{"compound": "trigonal LiNaSe2Zn", "space_group": "P3m1, no. 156", "method": "DFT-PBEsol", "formation energy [eV per atom]": -0.98}
{"compound": "Heusler Au2HfIn", "method": "HISS", "density of electronic states g(E) within roughly 0.2 eV on either side of the Fermi level [states/eV per atom]": 0.241}
{"compound": "trigonal CdHgMgTe3", "space_group": "P3m1, no. 156", "method": "WC", "remark": "doubtful: it includes the strain energy of another functional's geometry", "formation energy [eV per atom]": -0.45}
{"compound": "rhombohedral AsInSeZn", "space_group": "R3m, no. 160", "method": "DFT-HSE06", "volume per atom [Å³ per atom]": 26.0}
{"compound": "tetragonal Al2NiPt", "space_group": "P4/mmm, no. 123", "system": "ε_[001] = +0.8%, uniaxial", "method": "DFT-r2SCAN", "lowest zone-center optical phonon frequency (negative if imaginary) [cm-1]": 105.1}
{"compound": "Y2Pt2Zn", "space_group": "Immm", "method": "DFT-r2SCAN", "bulk resistivity at room temperature [uOhm cm]": 27.2}
{"compound": "hexagonal InS2Y", "space_group": "P63/mmc, no. 194", "method": "DFT (LDA)", "remark": "doubtful: it includes the strain energy of another functional's geometry", "formation energy [eV per atom]": -1.50}
{"compound": "monoclinic GaS2Sb", "space_group": "P2/c, no. 13", "method": "HSEsol", "density of electronic states g(E) within roughly 0.4 eV on either side of the Fermi level [states/eV per atom]": 0.102, "highest phonon frequency at q = 0 for the cell used in the calculation [cm-1]": 363.9}
{"compound": "orthorhombic IrPb", "space_group": "Cmcm, no. 63", "method": "PET-OMat-S (machine-learned potential)", "highest phonon frequency at q = 0 for the cell used in the calculation [cm-1]": 156.7}
{"compound": "CaZn4Se4Te", "space_group": "Imm2", "system": "+4.5% shear strain between [100] and [010]", "method": "DFT-r2SCAN", "static εr": 9.8}
{"compound": "trigonal Cu2In2Sb", "space_group": "P-3m1, no. 164", "method": "DFT-r2SCAN", "volume per atom [Å³ per atom]": 20.7}
{"compound": "tetragonal Nb2Ta2W", "space_group": "I4mm, no. 107", "method": "PET-OMat-S (machine-learned potential)", "single-crystal elastic constant C44 [GPa]": 21.86, "Poisson's ratio from the Hill-averaged bulk and shear moduli": 0.426, "longitudinal wave speed cL in a polycrystal [km/s]": 4.157, "S-wave velocity of the polycrystalline material [km/s]": 1.490, "Debye temperature from elastic constants [K]": 193.0}
{"compound": "V5Ru", "space_group": "Cmmm", "method": "DFT-HSE06", "formation energy [eV per atom]": -0.30}
{"compound": "orthorhombic NbO5V", "space_group": "Pmn21, no. 31", "system": "+0.8% (001) biaxial strain", "method": "PET-MAD-S 1.6 (machine-learned potential)", "volume per atom [Å³ per atom]": 13.3}
{"compound": "monoclinic Au8Cu3Mn", "space_group": "C2/m, no. 12", "method": "HISS", "remark": "doubtful: the cell and its end members may not have kept one structure", "mixing energy relative to Au2Cu and Au2Mn in the I4/mmm structure [meV atom⁻¹]": 10.52}
{"compound": "tetragonal AsLaPRh2", "space_group": "I4mm, no. 107", "method": "DFT-r2SCAN", "density of electronic states g(E) within roughly 0.2 eV on either side of the Fermi level [states/eV per atom]": 0.748, "direction-averaged Drude plasma frequency [eV]": 3.948, "in-plane Drude plasma frequency [eV]": 3.649, "c-axis Drude plasma frequency [eV]": 4.485, "orientationally averaged ρλ figure of merit [10⁻¹⁶ Ω m²]": 13.13, "basal-plane ρλ [10⁻¹⁶ Ω m²]": 13.77}
{"compound": "tetragonal LiNa2NbS4", "space_group": "P-42m, no. 111", "method": "DFT-r2SCAN", "calculated lowest direct band-gap energy E_dir [eV]": 3.236}
{"compound": "CrS2", "space_group": "P-3m1", "method": "MS1", "calculated energy band gap [eV]": 0.00}
{"compound": "tetragonal BaFMgSb", "space_group": "P4/nmm, no. 129", "method": "DFT (LDA)", "calculated lowest direct band-gap energy E_dir [eV]": 1.154}
{"compound": "BaSrAg2Zn2", "space_group": "P-3m1", "method": "DFT-PBEsol", "single-crystal elastic constant C44 [GPa]": 13.91, "direction-averaged Drude plasma frequency [eV]": 4.603, "in-plane Drude plasma frequency [eV]": 5.238, "c-axis Drude plasma frequency [eV]": 2.951, "orientationally averaged ρλ figure of merit [10⁻¹⁶ Ω m²]": 16.22, "basal-plane ρλ [10⁻¹⁶ Ω m²]": 13.24}
{"compound": "orthorhombic CuSi", "space_group": "Immm, no. 71", "system": "under 10 GPa pressure", "method": "DFT-r2SCAN", "d_max from Cu to its first coordination shell [Å]": 2.663, "relative volume change [%]": -6.687}
{"compound": "tetragonal BaRu2Sb2", "space_group": "I4/mmm, no. 139", "method": "DFT-PBEsol", "volume per atom [Å³ per atom]": 23.4}
{"compound": "LaPtIn3", "space_group": "I4mm", "system": "+2% biaxial strain in the (001) plane, other dimensions held", "method": "DFT-r2SCAN", "density of electronic states g(E) within roughly 0.2 eV on either side of the Fermi level [states/eV per atom]": 0.466, "E_strained − E_unstrained [meV atom⁻¹]": 8.685, "direction-averaged in-plane stress σip (positive for tension) [GPa]": 2.674}
{"compound": "beta1-AlCu3", "space_group": "Fm-3m, no. 225", "system": "ε_[111] = +1.5%, uniaxial", "method": "BLYP", "remark": "without LO-TO splitting", "highest-frequency Γ mode without LO–TO splitting [cm-1]": 262}
{"compound": "orthorhombic AuCuInPd", "space_group": "Pmmm, no. 47", "method": "PET-OMat-S (machine-learned potential)", "shear modulus (VRH average) [GPa]": 33.99, "modulus of elasticity (Hill average) [GPa]": 93.40, "Poisson's ratio from the Hill-averaged bulk and shear moduli": 0.374, "longitudinal wave speed cL in a polycrystal [km/s]": 3.728, "S-wave velocity of the polycrystalline material [km/s]": 1.674, "Debye temperature from elastic constants [K]": 220.9}
{"compound": "monoclinic BiLa3Se3", "space_group": "C2/m, no. 12", "method": "DFT-HSE06", "ρ_calc [g cm⁻³]": 5.582, "average distance from each atom to its closest neighbor [Å]": 3.024, "lattice parameter along the a axis [Å]": 15.75, "cell length b [Å]": 4.534, "cell length c [Å]": 15.47, "β (conventional cell) [°]": 111.7}
{"compound": "orthorhombic Ag8CuNi", "space_group": "Cmmm, no. 65", "method": "DFT-PBEsol", "longitudinal wave speed cL in a polycrystal [km/s]": 4.163, "S-wave velocity of the polycrystalline material [km/s]": 1.952, "Debye temperature from elastic constants [K]": 262.6}
{"compound": "orthorhombic tin monoselenide (SnSe)", "space_group": "Fmm2, no. 42", "system": "under 4 GPa pressure", "method": "rev-vdW-DF2", "density of electronic states g(E) within roughly 0.2 eV on either side of the Fermi level [states/eV per atom]": 0.229, "average electron speed at the Fermi level [10⁵ m/s]": 5.472}
{"compound": "ScGaBi2S6", "space_group": "Pm", "method": "WC", "mh* (harmonic average over directions) [m0]": 0.615}
{"compound": "hexagonal AgPt", "space_group": "P-6m2, no. 187", "method": "SevenNet-0 (machine-learned potential)", "volume per atom [Å³ per atom]": 16.5}
{"compound": "trigonal CrMoS8Sn2", "space_group": "P3m1, no. 156", "method": "r²SCAN+rVV10", "remark": "not the ground state; doubtful: two programs disagree under rVV10", "average distance from each atom to its closest neighbor [Å]": 2.495, "Cr-site bond length averaged over the 6 nearest neighbours [Å]": 2.410}
{"compound": "hexagonal GaNiPtSc", "space_group": "P-6m2, no. 187", "method": "DFT-HSE06", "remark": "without LO-TO splitting", "highest-frequency Γ mode without LO–TO splitting [cm-1]": 257}